Calculated properties

wet chemical oxidation of the Si-Si bond in silicon (cluster model Si(SiH$_{3}$)(OH)$_{2}$-SiH$_{3}$) by aqueous HO$_{2}$⁻, stepwise oxidative pathway, 1 M etchant, 2 added explicit waters
functional: ωB97M-V/C-PCM//B3LYP-D4
remark: this method missed its lab check
effective activation Gibbs energy at 25 °C (maximum rise above the lowest preceding minimum, reactants included): 22.9 kJ/mol
log10 of the reaction rate per bond in 1/s from the Eyring equation at 25 °C with 1 M etchant: 8.8

zinc-blende gallium arsenide, Ta-for-Ga substitution, charge 0, spin 1, about Td symmetry, nucleus: Ta with 4 As at 2.52 Å, part of the defect and with the most spin
functional: HSE06
Voronoi atomic spin population ρ: 1.515 electrons
N$_{s}$↑ − N$_{s}$↓ in the atom's PAW sphere: 0.252 electrons
PAW-sphere p spin population of the atom: -0.001 electrons
d contribution to the site's PAW-sphere spin magnetisation: 1.183 electrons
N$_{f}$↑ − N$_{f}$↓ in the atom's PAW sphere: -0.001 electrons

the reaction CH3I* → CH3* + I* on Al/Cu-terminated η2-CuAl(001) (axes b < c < a)
functional: rev-vdW-DF2
remark: this method missed its lab check
forward barrier E$_{a}$,fwd, referenced to the adsorbed reactant: 0.45 eV
E$_{TS}$ relative to the gas-phase reactant: -0.15 eV

amorphous In-Zn-O with In:Zn = 2:1, O atom (bonded to 4 In; 2.96 Å from the defect) at interstitial H (charge +1; as a hydroxyl; nearest metals In at 2.6 Å, In at 2.7 Å, In at 2.7 Å, Zn at 2.8 Å and In at 2.9 Å)
functional: r2SCAN
remark: such values missed their lab check; a learned potential made the glass; includes a lasting rearrangement of the glass
¹⁷O quadrupole coupling constant (C_Q): 2.71 MHz
asymmetry η$_{Q}$ of the quadrupole coupling tensor: 0.82

Zr(C$_{2}$H$_{4}$)Br$_{3}$* → ZrBr$_{3}$* + C$_{2}$H$_{4}$* step on Al-terminated D0₂₃ ZrAl$_{3}$(110)
functional: optB88-vdW//rev-vdW-DF2
remark: the same calculation in rev-vdW-DF2 missed its lab check
forward barrier E$_{a}$,fwd, referenced to the adsorbed reactant: 0.82 eV

amorphous In$_{2}$O$_{3}$, O atom (bonded to 4 In; 3.20 Å from the defect) at interstitial H (charge -1; as a hydroxyl; nearest metals In at 2.6 Å, In at 2.7 Å, In at 2.8 Å, In at 2.8 Å and In at 2.9 Å)
functional: r2SCAN
remark: not checked against measurements; a learned potential made the glass; metals trap two of the electrons, and in HSE06 such forms are almost never as stable as charge +1; includes a lasting rearrangement of the glass; without the cell's charged background, about 0.2 eV higher per unit of positive charge; with the core hole its sign may differ
O 1s XPS binding energy shift (initial-state approximation) referenced to the mean of all O sites in the defect-free film: 0.24 eV
O 1s binding energy shift in the initial-state approximation, relative to the same atom without the defect: 0.07 eV

Pca2₁ ZrO$_{2}$ with Zn on 6.25% and W on 6.25% of the cation sites, σ = 0, one Zr$_{28}$Zn$_{2}$W$_{2}$O$_{64}$ SQS supercell, coherent polarization reversal with polar/spacer layer exchange
functional: HSE06 on r2SCAN+rVV10 geometries
remark: the band's highest image may be no saddle; another path to the same state is lower
theoretical electronic band gap (at the transition state): 4.2 eV

TaN(100) (cubic, clean, distorted), Si atom (bonded to 3 H and N, and to N of the surface) of intact adsorbed trisilylamine, areal coverage of 0.65 per square nanometer
functional: PBEsol ΔSCF on r2SCAN+rVV10 geometries
remark: its lab check passed, but had no case like this; the thin slab distorts; the surface is metastable, as it has a lower form; the slab is probably too thin, so it may be 0.4 eV off; at best metastable, as a reacted form is lower; a bond of the surface opens
Si 2p3/2 core-level binding energy (CLBE, Fermi-level reference, aligned to one measured peak): 101.76 eV

homogeneous gas-phase protolytic reaction between Ta(CH$_{3}$O)$_{2}$Br$_{3}$ and CH$_{3}$OH producing Ta(CH$_{3}$O)$_{3}$Br$_{2}$ and HBr
functional: ωB97X-D3(BJ)
r_Ta–O (new bond in product 1): 1.88 angstrom
MBO(Ta–O) for the new bond in the first product: 1.16
partial atomic charge (Hirshfeld) on Ta in product 1: 0.72 e
length of the new hydrogen–bromine bond in the second reaction product: 1.42 angstrom
H–Br Mayer bond order in the second product (new bond): 0.99

β-gallium oxide, Hf-vacancy pair (Hf$_{Ga}$–V$_{Ga}$), charge -1, spin 1/2, on the Ga site with 4 O at a mean 1.84 Å and the Ga site with 4 O at a mean 1.84 Å, about Cs symmetry, nucleus: Ga with 6 O at 1.93 to 2.11 Å, 1.99 Å from the atom with the most spin, mean of 2 alike
functional: HSE06
remark: this charge is never the stable one; the isotropic part lacks core polarization
⁶⁹Ga A-tensor eigenvalue of least magnitude: -82.8 MHz
gallium-69 hyperfine parameter along the principal axis of second-strongest coupling: -83.1 MHz
⁶⁹Ga principal hyperfine coupling constant (largest in magnitude): -85.2 MHz

(0001) surface of α-Al$_{2}$O$_{3}$, hydroxylated with 15.3 bridging OH per nm², reaction O-H* + In(NMe2)3 → O-In(NMe2)2* + HNMe2 (first ligand exchange), cell area 1.37 nm²
functional: r2SCAN+rVV10
remark: this method missed its lab check on barriers; a barrierless path may exist
ΔE‡ relative to the adsorbed reactants: 0.41 eV
relative energy of the TS (separated reactants = 0): -2.02 eV
reverse activation barrier E$_{a}$,r with respect to the adsorbed products: 0.67 eV
overall kinetic barrier (largest E$_{later}$ − E$_{earlier}$ over all pairs of states, counting desorption): 1.01 eV

Co (cobalt) (space group Fm$\bar{3}$m, No. 225), N adatom on the (111) surface, (332) vicinal, no reconstruction, B step close-packed with triangular microfacet, terrace 11.3 Å, θ = 1 N per 7.3 Å of step, step-bound N, Co coordination 1 (terrace), 1 (step edge), 2 (step foot)
functional: PBEsol
height relative to the unrelaxed step edge: -0.87 angstrom
in-plane offset Δx from the unrelaxed step edge in the step-down direction: 1.49 angstrom
minimum N-Co distance: 1.78 angstrom

B diffusion away from the bulk at the Al-terminated Al$_{3}$Ti(110) surface, 1.4 × 10¹⁴ B atoms/cm², migration from the most favorable site 2.15–5 Å deep to the most favorable one no deeper than 2.15 Å
functional: RPBE + harmonic transition-state theory on rescaled rev-vdW-DF2 geometries and vibrations
remark: not checked against measurements
lg(k/s⁻¹) at 200 °C: 1.5
lg(k/s⁻¹) at 300 °C: 3.5
lg(k/s⁻¹) at 400 °C: 4.9

pristine anatase TiO$_{2}$(001), etch step *TiBr3 + HBr(g) → *TiBr3-Br + H (on 1 O), where Br is shared with Ti (HBr splitting its H-Br bond; once the site has reacted with 3 HBr), 1.28 nm² supercell
functional: r2SCAN+rVV10
remark: not checked against measurements; a higher saddle may lie on the way; the saddle covers only a later part of the step; the surface is metastable, as it has a lower form
barrier height above an intermediate: 1.10 eV
transition-state energy vs. reactants at infinite separation: 0.03 eV

the reaction SiH2Cl2* → SiHCl2* + H* on Si-terminated Mo3Si(110) precovered with 5.9 I per nm², 1.35 nm² cell
functional: harmonic transition-state theory on r2SCAN+rVV10//rev-vdW-DF2
remark: the same calculation in rev-vdW-DF2 missed its lab check on clean surfaces' barriers; any barrier to entering the layer is left out
log10 γ (reaction probability per gas-phase collision with the surface, no blocking by the layer, 300 °C): -11.4

H in place of one Pt atom 4.0 Å below the Si-terminated PtSi(011) surface, axes b < a < c, H sits at the side of the vacancy, whose formation is included
functional: rev-vdW-DF2
H height above the topmost atoms of the clean surface: -3.91 angstrom
H offset from the lattice site: 1.09 angstrom
distance between H and the closest Si atom: 1.64 angstrom
Bader charge on H: -0.66 e
maximum atomic displacement d$_{max}$ in the host: 0.19 angstrom

HCOOH(ads) → CHOH(ads) + O(ads) on Ru(10$\bar{1}$5) with 2.2 nm⁻² of preadsorbed trimethylenemethane, 1.35 nm² cell, tmm: trimethylenemethane
functional: rev-vdW-DF2
remark: this method missed its lab check on clean surfaces' barriers; the layer has a lower arrangement that the search missed; counts from the reactant's rearranged layer; the search may have missed a lower arrangement of the layer; any barrier to entering the layer is left out
E$_{TS}$ relative to the gas-phase reactant: -0.49 eV

amorphous In-Zn-O with In:Zn = 5:1, O atom (neighbours Zn at 2.00 Å (which has 4 O), In at 2.14 Å (5 O), In at 2.19 Å (5 O), In at 2.23 Å (7 O)), melt-quench model no. 3, without defects, 1 eV smearing, energy calibration from the experimental ZnO peak position
functional: LAK with a full core hole on r2SCAN geometries
remark: not checked against measurements; a learned potential made the glass
X-ray absorption cross-section σ at O K-edge peak 1 of 3: 1.07 Mb
absolute height of the 2nd of 3 peaks in the oxygen K-edge absorption spectrum: 0.79 Mb
absolute height of the 3rd of 3 oxygen K-edge absorption peaks: 0.41 Mb

regular Si-Si bond with an added O atom near the Si$_{4}$O$_{5}$N$_{2}$/Si(001) interface, 0.1 Å deep in a-Si$_{4}$O$_{5}$N$_{2}$, measured from interface 2
functional: HISS
remark: one site in one model; one charge is only metastable; the defect moves or rebonds away from this site; the same calculation in HSE06 missed its lab check
+2/0 trap level above the silicon valence band edge: -0.35 eV
+1/0 trap level above the silicon valence band edge: -0.89 eV

lithium and hafnium co-doped AlN, hexagonal BN-like polymorph with planarity enforced, 8.33% and 16.7% of cation sites respectively, cell and ions relaxed to zero stress, single Al$_{36}$Hf$_{8}$Li$_{4}$N$_{48}$ SQS cell
functional: LDA
remark: not checked against measurements
a: 3.374 angstrom
lattice constant c: 4.182 angstrom

zinc-blende aluminum arsenide (space group F$\bar{4}$3m, No. 216), Si-vacancy pair (Si$_{Al}$–V$_{As}$), defect charge of 0
functional: r2SCAN
remark: the vacancy's electrons may be shared out unevenly
mean Bader charge on 3 Al atoms at 2.8 Å from the defect centre: 1.47 e
mean Bader charge on 3 As atoms at 3.1 Å from the defect centre: -1.73 e
mean Bader charge on 6 As atoms at 4.0 Å from the defect centre: -1.94 e
mean Bader charge on 3 Al atoms at 4.2 Å from the defect centre: 1.98 e

the aqueous cleavage of the B-O bond of B(OH)2-OSi(OH)3 (a cluster model of borosilicate glass) by HF, no further explicit waters, etchant at 1 mol/L, associative path
functional: ωB97M-V/C-PCM//B3LYP-D4
remark: this method missed its lab check
G$_{rel}$ of the reactant complex (RC) at 25 °C, with the infinitely separated reactants set to zero: 8.7 kJ/mol
G(first intermediate, adduct) − G(separated reactants) at 25 °C: 83.8 kJ/mol
G(TS2) − G(separated reactants) for H transfer at 25 °C: 99.4 kJ/mol
Gibbs energy ΔG of the 2nd intermediate (addition complex) relative to the infinitely separated reactants at 25 °C: 8.9 kJ/mol
Gibbs free energy of TS3 (B-O bond cleavage and H transfer) relative to the separated reactants at 25 °C: 105.3 kJ/mol
Gibbs free energy of the product complex relative to the separated reactants at 25 °C: -3.5 kJ/mol

the reaction SiI3N(CH3)2* → N(CH3)2* + SiI3* on Si-terminated HfSi(210) (axes b < c < a)
functional: r2SCAN+rVV10//rev-vdW-DF2
remark: the same calculation in rev-vdW-DF2 missed its lab check; an adsorbate has partly split; it probably has a faster way to split; only an estimate, as no saddle converged
forward barrier E$_{a}$,fwd, referenced to the adsorbed reactant: 0.30 eV

bare β-Si3N4(0001), F atom (in C4F5; bonded to C, and to Si of the surface) of reacted octafluorocyclobutane (split into C4F5 (on N and Si) and 3 × F (on Si)), coverage 0.67 per nm²
functional: PBEsol ΔSCF on r2SCAN+rVV10 geometries
remark: not checked against measurements; the surface is metastable, as it has a lower form; other products may be lower
chemical shift ΔE$_{b}$ of the fluorine 1s binding energy relative to fluorine bonded to carbon in C$_{4}$F$_{8}$ vapour: -1.21 eV

the reaction 1/2 [Cu(iPr-amd)]2(g) + 3 AlH3(N(CH3)3)(g) → CuAl2(s) + AlH2(iPr-amd)(g) + 3 N(CH3)3(g) + 7/2 H2(g), iPr-amd: N,N'-diisopropylacetamidinate
functional: rev-vdW-DF2
remark: this method missed its lab check, putting depositions too far uphill
Δ$_{r}$G at 200 °C, p$_{i}$ = 1 bar for every gas: -4.23 eV
Δ$_{r}$G at 300 °C, p$_{i}$ = 1 bar for every gas: -4.74 eV
Δ$_{r}$G at 400 °C, p$_{i}$ = 1 bar for every gas: -5.25 eV

the gas-phase dissociation HfF4(NCMe) → HfF3(NCMe) + F, NCMe: acetonitrile
functional: CCSD(T)//ωB97X-D3(BJ)
remark: not checked against measurements
BDE at 0 K: 6.54 eV

4H-silicon carbide, Mo-for-Si substitution, 4H polytype, charge +1, spin 1/2, on the quasi-cubic site of Si, about Cs symmetry, nucleus: C with 3 Si at 1.88 to 1.92 Å and 1 Mo at 1.97 Å, 1.97 Å from the atom with the most spin
functional: HSE06
smallest-magnitude principal value of the ¹³C hyperfine tensor: -10.7 MHz
middle principal component of the carbon-13 HFC tensor (ordered by magnitude): -13.8 MHz
A(¹³C) principal value (largest in magnitude): -16.1 MHz
core-polarization contribution to the ¹³C isotropic hyperfine coupling constant: 1.94 MHz

the aqueous cleavage of the Si-N bond of SiF3-N(SiH3)2 (a cluster model of silicon nitride) by water, 4 further explicit waters, in pure water, associative path
functional: LC-ωPBE-D3(BJ)/SMD//B3LYP-D4
remark: this method missed its lab check; ωB97M-V's Si-N barriers are far below those from measured etch rates
effective activation Gibbs energy at 25 °C (maximum rise above the lowest preceding minimum, reactants included): 33.7 kJ/mol
log10 of the Eyring rate constant per bond (s⁻¹) in pure water at 25 °C: 6.9

ordered Sc$_{0.125}$Al$_{0.875}$N (space group Cm, No. 8), Cd-for-Sc substitution, ordered alloy
functional: r2SCAN with HSE06 band edges
remark: this method missed its lab check
highest stable charge q: 1 e
minimum stable charge q$_{min}$: -1 e

aqueous-phase Si–Br bond breaking induced by the HF$_{2}$⁻ ion in Si(SiH$_{3}$)$_{3}$–Br (model cluster for halogen-etched silicon), associative attack at 1 molar etchant, with 3 more water molecules included explicitly
functional: r2SCAN-D4/SMD//B3LYP-D4
remark: this method missed its lab check; no saddle was found, so a constrained structure stands in for it
Gibbs energy of activation Δ‡G for TS1 measured from the isolated reactants (formation of the Si-F bond, 25 °C): 21.7 kJ/mol
ΔG(isolated reactants → transition state 2) for cleavage of the Si–Br bond at 25 °C: -14.7 kJ/mol

near-interface V_Ga at Al$_{2}$SiO$_{5}$/GaN(0001), 6.1 Å into the GaN from interface 1 (Ga-face (0001) GaN against Al$_{2}$SiO$_{5}$), site bonded to 4 N
functional: r2SCAN
remark: one site in one model; the defect moves or rebonds away from this site; not converged with the cell's size; a broken-symmetry spin state; the same calculation in HSE06 missed its lab check
Hubbard U of the defect level, U_eff, with q = +2 as the middle charge state: -0.47 eV

diamond cubic Si (space group Fd-3m), S on Si's site, neutral, 1e20 defects/cm³
functional: HSE06 (partly with r2SCAN force constants) + T-matrix and Boltzmann transport
remark: the same calculation in r2SCAN missed its lab check; rough, as its electronic state depends on the k-points; the force constants are rough
mean phonon-defect scattering rate τ⁻¹ at a frequency of 1 THz: 1.3 ns⁻¹
mean phonon-defect scattering rate τ⁻¹ at a frequency of 1.5 THz: 9.7 ns⁻¹
mean phonon-defect scattering rate τ⁻¹ at a frequency of 2 THz: 60 ns⁻¹
mean phonon-defect scattering rate τ⁻¹ at a frequency of 3 THz: 260 ns⁻¹
mean phonon-defect scattering rate τ⁻¹ at a frequency of 4 THz: 130 ns⁻¹
mean phonon-defect scattering rate τ⁻¹ at a frequency of 6 THz: 130 ns⁻¹